Simulation summary

With DFT-LDA, we obtain for orthorhombic Tl4AgScH8 [Cmmm] a DOS within ~0.4 eV of EF of 0.256 states/eV per atom.
With WC, we obtain for Au5Pd3Sn8 [P-3m1] (+1.5% biaxial strain in the (0001) plane, other dimensions held) a DOS within ~0.4 eV of EF of 0.398 states/eV per atom.
With DFT-LDA, we obtain for monoclinic Fe2PtPdNi8 [Pm] a DOS within ~0.4 eV of EF of 1.129 states/eV per atom, a spin polarization ratio near the Fermi energy of -52.28 % and a largest on-site spin moment of 2.856 μ_B.
Calculations on C14 Laves phase NbFe2 with DFT-LDA (remark: doubtful) yield a DOS within ~0.4 eV of EF of 1.342 states/eV per atom, a spin polarization ratio near the Fermi energy of 0.58 % and a largest on-site spin moment of 0.639 μ_B.
With DFT (PBE), we obtain for monoclinic HfVO4 [P21] ((010) biaxial strain, ε = +2%) a DOS within ~0.4 eV of EF of 0.371 states/eV per atom, a spin polarization ratio near the Fermi energy of 97.66 %, a largest on-site spin moment of 0.767 μ_B and a mean in-plane stress σ∥ (positive = tensile) of 4.585 GPa.
Calculations on orthorhombic Au4In7Bi [Amm2] ((100) biaxial strain, ε = +1.6%) with RPBE yield a DOS within ~0.4 eV of EF of 0.375 states/eV per atom and a mean in-plane stress σ∥ (positive = tensile) of 0.951 GPa.
As measured, unstrained CuMnSb (cubic, F-43m) has an ordered moment of 3.9 μB (for Mn, 4.2 K). With DFT (PBEsol), we obtain for tetragonal CuMnSb [I-4m2] (uniaxial [110] strain of +2%) a DOS within ~0.4 eV of EF of 0.400 states/eV per atom, a largest on-site spin moment of 3.834 μ_B, a strain energy Es of 1.205 meV per atom and a uniaxial stress (tension positive) of 1.086 GPa.
With DFT (PBEsol), we obtain for rhombohedral Fe2InO4 [R-3m] (FM) (remark: doubtful) a DOS within ~0.4 eV of EF of 0.519 states/eV per atom and a spin polarization ratio near the Fermi energy of -59.97 %.
With DFT (PBEsol), we obtain for monoclinic Pt7PdGeSi7 [Pm] a DOS within ~0.4 eV of EF of 0.250 states/eV per atom.
With DFT (PBEsol), we obtain for monoclinic ordered W0.75Mo0.25Te2 [Pm] a DOS within ~0.4 eV of EF of 0.315 states/eV per atom.
Calculations on Mo3ReS8 [Pmm2] (-1% biaxial strain in the (010) plane) with optB88-vdW yield a DOS within ~0.4 eV of EF of 0.233 states/eV per atom.
With DFT (PBEsol), we obtain for monoclinic RuCoNi2Si8 [P2/m] ((001) biaxial strain, ε = -2%) a DOS within ~0.4 eV of EF of 0.250 states/eV per atom.
With DFT (PBEsol), we obtain for orthorhombic ReSnS2Te2 [Imm2] ((100) biaxial strain, ε = -0.5%) a DOS within ~0.4 eV of EF of 0.408 states/eV per atom, a strain energy Es of 0.225 meV per atom and a mean in-plane stress σ∥ (positive = tensile) of -0.264 GPa.
With DFT (PBEsol), we obtain for Sc2Ta2Al3GaSi4 [C2] a DOS within ~0.4 eV of EF of 0.655 states/eV per atom.
Calculations on hexagonal ScCr2 [P63/mmc] with WC yield a DOS within ~0.4 eV of EF of 1.363 states/eV per atom.
With SCAN, we obtain for monoclinic ordered Sn0.5Si4.5C [Cm] (uniaxial [010] strain of -3%) a DOS within ~0.4 eV of EF of 0.136 states/eV per atom.
With DFT-LDA, we obtain for orthorhombic RhCo11 [Pmm2] (at p = 15 GPa) a DOS within ~0.4 eV of EF of 1.356 states/eV per atom, a spin polarization ratio near the Fermi energy of 3.83 % and a largest on-site spin moment of 1.514 μ_B.
Calculations on Pt5S4 [P21/c] with optB88-vdW yield a DOS within ~0.4 eV of EF of 0.315 states/eV per atom.
Calculations on trigonal In3B5N8 [P3m1] with r2SCAN meta-GGA yield a DOS within ~0.4 eV of EF of 0.239 states/eV per atom.
With r²SCAN+rVV10, we obtain for rhombohedral HfZr2Nb2O10 [R-3m] (remark: doubtful) a DOS within ~0.4 eV of EF of 0.521 states/eV per atom.
With r2SCAN meta-GGA, we obtain for orthorhombic NbZr2TiO8 [C222] (remark: doubtful) a DOS within ~0.4 eV of EF of 0.231 states/eV per atom, a spin polarization ratio near the Fermi energy of 56.51 % and a largest on-site spin moment of 0.535 μ_B.
Calculations on monoclinic Ta2PtNiSi2 [P21/m] with DFT (PBEsol) yield a DOS within ~0.4 eV of EF of 0.451 states/eV per atom.
With DFT (PBEsol), we obtain for monoclinic TaNb2N3 [P21/m] (uniaxial [001] strain of -2%) a DOS within ~0.4 eV of EF of 0.409 states/eV per atom, a strain energy Es of 3.644 meV per atom and a uniaxial stress (tension positive) of -5.716 GPa.
Calculations on cubic MnAl4 [Im-3m] with DFT (PBE) yield a DOS within ~0.4 eV of EF of 0.449 states/eV per atom and a largest on-site spin moment of 0.953 μ_B.
With DFT-LDA, we obtain for trigonal As2InB3N6 [P3m1] a DOS within ~0.4 eV of EF of 0.215 states/eV per atom.
With DFT (PBE), we obtain for orthorhombic Sc2NbVAl4Sb4 [C222] (+1.6% biaxial strain in (010), no Poisson relaxation) a DOS within ~0.4 eV of EF of 0.555 states/eV per atom.
With PBE+D3(BJ), we obtain for trigonal Au2In6Bi [P-3m1] a DOS within ~0.4 eV of EF of 0.380 states/eV per atom.
Calculations on FeO2 [Fd-3m] with DFT (PBE) yield a DOS within ~0.4 eV of EF of 0.689 states/eV per atom, a spin polarization ratio near the Fermi energy of -99.63 % and a largest on-site spin moment of 1.798 μ_B.
Calculations on orthorhombic Fe3NiB2 [Cmcm] ((001) biaxial strain, ε = +1%) with DFT (PBEsol) yield a DOS within ~0.4 eV of EF of 0.817 states/eV per atom, a spin polarization ratio near the Fermi energy of -16.64 %, a largest on-site spin moment of 1.849 μ_B, a strain energy Es of 2.524 meV per atom and a mean in-plane stress σ∥ (positive = tensile) of 4.697 GPa.
Calculations on monoclinic PtNi7Ge2Si6 [Pm] with DFT (PBEsol) yield a DOS within ~0.4 eV of EF of 0.287 states/eV per atom.
Calculations on HfMo2N3 [P63/mmc] with DFT (PBEsol) yield a DOS within ~0.4 eV of EF of 0.349 states/eV per atom.
Calculations on orthorhombic RuRhCo2Al4 [Pmm2] with WC yield a DOS within ~0.4 eV of EF of 0.398 states/eV per atom.